DFT results

H-doped α-Ga₂O₃ (R-3c) with 2.08% of the O sites substituted (1.3×10²¹ cm⁻³), periodic array of neutral dopants, at the undoped r2SCAN lattice, no spin-orbit coupling
functional: HSE06 on r2SCAN geometries
remark: this method missed its lab check
m*_e,opt of the undoped host in the RBA at matched carrier density: 0.422 m_e
unscreened plasma energy E_p for an equal density of conduction electrons in the frozen band structure of the undoped crystal: 2.06 eV

heavily doped BP (F-43m) with 1.56% substitution of P by Si ([Si] = 6.7×10²⁰ cm⁻³), periodic array of neutral dopants, at the undoped r2SCAN lattice, no spin-orbit coupling
functional: LAK on r2SCAN geometries
remark: the same calculation in HSE06 missed its lab check
rigid-band m*_opt of the dopant-free host at matched hole concentration: 0.398 m_e
bare plasma energy for the same number of holes in the rigid bands of the undoped host: 1.52 eV

Si (Fd-3m) with Zn on 1.56% of the Si sites (7.7×10²⁰ cm⁻³), periodic array of neutral dopants, at the undoped r2SCAN lattice, no spin-orbit coupling
functional: r2SCAN meta-GGA
remark: the same calculation in HSE06 missed its lab check
rigid-band m*_opt of the dopant-free host at matched hole concentration: 0.393 m_e
bare plasma energy for the same number of holes in the rigid bands of the undoped host: 2.33 eV

heavily doped SiGe (F-43m) with 3.12% substitution of Si by V ([V] = 7.3×10²⁰ cm⁻³), ordered alloy, periodic array of neutral dopants, at the undoped r2SCAN lattice, no spin-orbit coupling
functional: TASK on r2SCAN geometries
remark: the same calculation in HSE06 missed its lab check
rigid-band m*_opt of the dopant-free host at matched hole concentration: 0.293 m_e
bare plasma energy for the same number of holes in the rigid bands of the undoped host: 1.86 eV

3C-SiC (F-43m) containing 1.5×10²¹ cm⁻³ of substitutional Se_Si (3.12% of the Si sublattice), periodic array of neutral dopants, at the undoped r2SCAN lattice, site symmetry -43m, no spin-orbit coupling
functional: r2SCAN meta-GGA
remark: the same calculation in HSE06 missed its lab check; another form is close in energy, and other methods may prefer it
m*_e,opt of the undoped host in the RBA at matched carrier density: 0.413 m_e
unscreened plasma energy E_p for an equal density of conduction electrons in the frozen band structure of the undoped crystal: 3.18 eV